First-principles data

formula  system  method  remark  result
amorphous-phase Al2SiO5  one Kr atom, at one cell's bottleneck, in a ring of 3 Al, 3 Si and 6 O atoms, centred 2.19 Å from the nearest atom of the undisturbed glass, closest contact Kr to O 2.56 Å  transition-state theory on r²SCAN+rVV10  not checked against measurements; a learned potential made the glass; bonds of the glass change; uncertain by an order of magnitude or more; a real film may be far more permeable  log₁₀[P/(mol m⁻¹ s⁻¹ Pa⁻¹)] (that cell, dilute gas, 25 °C) -75.3; log₁₀[P/(mol m⁻¹ s⁻¹ Pa⁻¹)] (that cell, dilute gas, 200 °C) -52.9; log₁₀[P/(mol m⁻¹ s⁻¹ Pa⁻¹)] (that cell, dilute gas, 400 °C) -41.5; log₁₀[P/(mol m⁻¹ s⁻¹ Pa⁻¹)] (that cell, dilute gas, 900 °C) -30.0
amorphous-phase GeSe2  one Kr atom, diffusion bottleneck in a single cell, its center 2.32 Å from the closest atom of the guest-free glass, closest contact d(Kr–Se) = 3.37 Å  transition-state theory on r²SCAN+rVV10  not checked against measurements; a learned potential made the glass; uncertain by an order of magnitude or more; a real film may be far more permeable  log₁₀[P/(mol m⁻¹ s⁻¹ Pa⁻¹)] (that cell, dilute gas, 25 °C) -27.5; log₁₀[P/(mol m⁻¹ s⁻¹ Pa⁻¹)] (that cell, dilute gas, 200 °C) -22.5; log₁₀[P/(mol m⁻¹ s⁻¹ Pa⁻¹)] (that cell, dilute gas, 400 °C) -20.0